Calculations on the R3m phase of InGaZnO4 with tungsten impurities occupying 6.25% of the indium lattice sites (7.7×10²⁰ per cm³) (crystal with Ga and Zn in separate layers, periodic array of neutral dopants, at the undoped r2SCAN lattice, site symmetry 3m, no spin-orbit coupling) with TASK on r2SCAN geometries (remark: not checked against measurements; dopant states pin the Fermi level, so the carrier count is an estimate) yield a doping-induced valence band edge shift (aligned at the host cores) of -0.007 eV, a Bloch spectral weight of the VB edge of 99 %, a W contribution to the valence band maximum of 0.0 %, a minority-minus-majority spin splitting of the valence band maximum (VBM) of 0.001 eV, a doping-induced conduction band edge shift (aligned at the host cores) of 0.004 eV and a Bloch character retained by the conduction band edge of 81 %. Calculations on Ga-doped 4H-SiC (P6₃mc, 1.3×10²¹ cm⁻³, 2.78% of Si sites substituted) (periodic array of neutral dopants, site beside 4 C (hexagonal), at the undoped r2SCAN lattice, site symmetry 3m, no spin-orbit coupling) with TASK on r2SCAN geometries (remark: not checked against measurements; another form is close in energy, and other methods may prefer it) yield a doping-induced valence band edge shift (aligned at the host cores) of 0.163 eV, a Bloch spectral weight of the VB edge of 80 %, a Ga contribution to the valence band maximum of 5.4 %, a doping-induced conduction band edge shift (aligned at the host cores) of 0.099 eV, a Bloch character retained by the conduction band edge of 98 % and a gallium character of the conduction band edge of 1.0 %. Calculations on In-doped Ge (Fd-3m, 3.4×10²⁰ cm⁻³, 0.781 at.% substitutional In) (periodic array of neutral dopants, at the undoped r2SCAN lattice, no spin-orbit coupling, conduction band edge taken at L) with TASK on r2SCAN geometries (remark: not checked against measurements) yield a doping-induced valence band edge shift (aligned at the host cores) of 0.087 eV, a Bloch spectral weight of the VB edge of 94 %, an In contribution to the valence band maximum of 2.5 %, a doping-induced conduction band edge shift (aligned at the host cores) of 0.028 eV, a Bloch character retained by the conduction band edge of 97 % and an indium character of the conduction band edge of 0.2 %. With LAK on r2SCAN geometries, we obtain for the R3m phase of InGaZnO4 with titanium impurities occupying 6.25% of the zinc lattice sites (7.7×10²⁰ per cm³) (crystal with Ga and Zn in separate layers, periodic array of neutral dopants, at the undoped r2SCAN lattice, no spin-orbit coupling) (remark: not checked against measurements) a doping-induced valence band edge shift (aligned at the host cores) of -0.070 eV, a Bloch spectral weight of the VB edge of 79 %, a Ti contribution to the valence band maximum of 0.2 %, a doping-induced conduction band edge shift (aligned at the host cores) of -0.011 eV, a Bloch character retained by the conduction band edge of 99 % and a titanium character of the conduction band edge of 0.3 %.